a-InGaZnO4 obtained at a quenching rate of 3 K ps⁻¹, Ga atom (bonded to 4 O; 3.96 Å from the defect) at an O vacancy (charge 0; the missing O was bonded to 3 In and 1 Zn; nearest metals Zn at 1.7 Å, In at 1.8 Å, In at 2.6 Å, In at 3.1 Å and In at 3.3 Å)
functional: r²SCAN
remark: not checked against measurements; a learned potential made the glass; with the core hole its sign may differ
initial-state ΔBE(Ga 1s) vs. the Ga mean in the defect-free film: -0.05 eV
Ga 1s binding energy shift without final-state effects, relative to the same atom in the absence of the defect: 0.01 eV